crystal, space group, theory, calculated direct gap E_g^dir [eV], calculated electronic band gap E_g with SOC included [eV]
V2NbRbO8, No. 62, hybrid DFT (HSE06), 4.01, 3.99